Calculations on VTiTaO6 (space group P4_2nm, no. 102) with DFT-HSE06 yield a magnetic moment of 0.22 μ_B/atom.
Calculations on PtNiPb2O6 (space group R3, no. 146) with DFT-PBEsol yield a magnetic moment of 0.12 μ_B/atom.